Calculated properties

GdHf16VC9N36 (space group P3m1, no. 156) by r2SCAN => modulus of elasticity in shear 33 GPa, Young modulus 92 GPa
cesium hafnium rhenium nitride (CsHfReN4) (space group P-3, no. 147) by r2SCAN+rVV10 => bulk modulus B 36 GPa
intermetallic Tm3Ru (space group Pnma, no. 62), (011) face by r2SCAN => work function Φ 2.81 eV
V6Ni16Si7B (space group Fm-3m), no spin by r2SCAN => cell volume per atom 11.0 Å3/atom
Al2SiS2 (space group R-3m, no. 166) by r2SCAN+D4 => decomposition energy ΔE_d (compound minus competing phases) 40 meV/atom
Bi6O8Te (space group R-3, no. 148) by r2SCAN => E_form -1.14 eV per atom
Al2OTe2 (space group P-3m1, no. 164) by HSE06 => calculated energy gap 3.37 eV
intermetallic CoNiPt2 (space group I4/mmm, no. 139) by r2SCAN => largest atomic magnetic moment 2.20 μ_B, net magnetization 0.83 T, absolute value of the spin polarization at E_F 65 %, ferromagnetic stabilization energy relative to the lowest competing magnetic order 46 meV per magnetic atom